DFT-r2SCAN predicts that K2PdPt2Te4 in Fmmm (remark: doubtful: the cell and its end members may not have kept one structure) has a mixing energy relative to K2Pt3Te4 and K2Pd3Te4 in the Fmmm structure of 2.253 meV atom⁻¹.